Q: What does HSE give for the (11-20) LaPtPdIn surface (P-6m2) (6.9 Å thick film)?
A: The work function is 3.4 eV.

Task: estimate the r²SCAN+SOC result for a Si dopant on a Bi site (next to 6 Cu) in AuCu₅Sn₄Bi₂ (P3m1) (1 out of 6) (remark: doubtful: it includes the strain energy of another functional's geometry).
Answer: substitution energy 0.2 eV

Task: estimate the r²SCAN+D3(BJ) result for Hf₅C₄N (C2/m) (remark: doubtful: it includes the strain energy of another functional's geometry).
Answer: formation energy -1.4 eV per atom

Task: estimate the r²SCAN result for a Sc dopant on a Ti site in TiTa₂Nb₅C₄ (P3m1) (1 out of 4).
Answer: density of states within about 0.4 eV of the Fermi level 0.489 states/eV per atom

Task: estimate the SevenNet-l3i5 (machine-learned potential) result for Hf8Ti4OsRu3 (I4/mmm).
Answer: shear modulus (Hill average) 22.04 GPa, Young's modulus (Hill average) 62.85 GPa, highest zone-centre vibration of the computed cell 180.5 cm⁻¹, Poisson's ratio (Hill average) 0.426, longitudinal speed of sound in a polycrystal 3.771 km/s and transverse speed of sound in a polycrystal 1.357 km/s

Task: estimate the TASK result for a Cl dopant on a S site (site 2 of 3) in Ag₂BiInS₄ (Pmn2₁) (12.5% Cl-doped).
Answer: computed widest gap near the Fermi level 1.268 eV and computed gap between filled and empty levels 0.000 eV

Q: What does r²SCAN give for Au substituting for Pd (next to 3 Ir and 9 Pd) in Ir2Pd3 (R-3m) (1 in 21)?
A: The lattice constant a is 2.747 Å, the lattice constant c is 33.62 Å, the mean distance from the doped site to its 12 nearest neighbours is 2.776 Å and the change in volume per atom is 0.483 %.

Q: What does r²SCAN give for the (100) Hf₂ZrNbN₄ surface (I-4m2) (6.7 Å thick film)?
A: The work function is 2.2 eV.

Task: estimate the HSE result for a neutral Cu antisite on the Al site in CuGaAl (P4/nmm) (24 atoms/cell).
Answer: density of states within about 0.4 eV of the Fermi level 0.257 states/eV per atom

Task: estimate the r²SCAN+SOC result for the (110) ZrTaRu surface (I4mm) (11.3 Å thick film) (remark: doubtful: it includes the strain energy of another functional's geometry).
Answer: surface energy 2.3 J/m²

Q: What does GGA-PBEsol give for ordered K₀.₂Na₀.₈I (Immm)?
A: The hole mass (harmonic mean over directions) is 0.806 m_e, the shear modulus (Hill average) is 8.22 GPa, the Young's modulus (Hill average) is 21.00 GPa, the Poisson's ratio (Hill average) is 0.277 and the longitudinal speed of sound in a polycrystal is 2.706 km/s.

Task: estimate the r²SCAN+D3(BJ) result for a neutral vacant Te site (site 1 of 2) in BaMo₆Te₆ (P-6) (26-site supercell, all Δμ = 0 relative to the elemental phases).
Answer: formation energy 2.8 eV

Task: estimate the r²SCAN+rVV10 result for the (001) RbSb surface (P2₁2₁2₁) (12.7 Å thick film).
Answer: surface energy 0.2 J/m²

Q: What does GGA-PBEsol give for the (10-10) MgYAl surface (P-62m) (12.6 Å thick film)?
A: The density of states within about 0.2 eV of the Fermi level is 0.775 states/eV per atom.

Q: What does SOGGA give for La₈IrRuZn₆ (Cmmm) (remark: doubtful: it includes the strain energy of another functional's geometry)?
A: The formation energy is -0.2 eV per atom.

Q: What does BEEF-vdW give for a neutral vacant Pd site (14-fold site) in La₂Pd₅Ge₂ (P4/mmm) (36-site supercell, all Δμ = 0 relative to the elemental phases) (remark: doubtful: it includes the strain energy of another functional's geometry)?
A: The formation energy is 1.7 eV.

Q: What does r²SCAN give for NbGeC₂ (P3m1)?
A: The density of states within about 0.4 eV of the Fermi level is 0.305 states/eV per atom.

Task: estimate the HSE result for a neutral vacant Mg site (site 2 of 2) in Mg₂Cd₃ZnTe₆ (Cm) (36 atoms/cell).
Answer: computed widest gap near the Fermi level 1.986 eV and computed gap between filled and empty levels 0.000 eV

Q: What does LC-ωPBE give for a neutral vacant Al site in Ti₆Al₂O (Fm-3m) (36 atoms/cell) (remark: doubtful)?
A: The net spin moment of the cell is 3 μB.

Q: What does MS-PBEl give for CdHg₃Se₂Te₂ (R3m)?
A: The computed gap between filled and empty levels is 0.000 eV.

Q: What does HSE give for the (100) CuAl₈ surface (I4/mmm) (8.4 Å thick film)?
A: The density of states within about 0.2 eV of the Fermi level is 0.257 states/eV per atom.

Task: estimate the HSE result for a Cd dopant on a Mg site (site 1 of 2) in clinopyroxene MgGeO₃ (C2/c) (1 out of 8).
Answer: lattice constant a 9.697 Å, lattice constant b 9.083 Å, lattice constant c 5.200 Å, mean distance from the doped site to its 6 nearest neighbours 2.251 Å and change in volume per atom 2.812 %

Task: estimate the r²SCAN+rVV10 result for a neutral Mn-on-V antisite (next to 1 Cr, 4 Mn and 9 V) in V4CrMn (P4/mmm) (24-atom cell, from the pure elements).
Answer: formation energy 0.4 eV

Q: What does GGA-PBEsol give for Hf (Im-3m)?
A: The density of states within about 0.4 eV of the Fermi level is 1.815 states/eV per atom, the elastic constant C11 is 87.02 GPa, the elastic constant C12 is 116.9 GPa and the elastic constant C44 is 54.42 GPa.